{"formula": "SnSi2O6", "sg": "No. 5", "case": "Sn-site Ga (Ga_Sn), 1-in-4 replacement", "xc": "PBE+D3(BJ)", "net spin magnetization integrated over the cell [Bohr magnetons]": 1, "maximum spin magnetic moment on a single atom [Bohr magnetons]": 0.095}
{"formula": "InScGaAlO6", "sg": "No. 146", "case": "In-site Mg (Mg_In), 1-in-4 replacement", "xc": "DFT-PBEsol", "net spin magnetization integrated over the cell [Bohr magnetons]": 0.998, "maximum spin magnetic moment on a single atom [Bohr magnetons]": 0.078}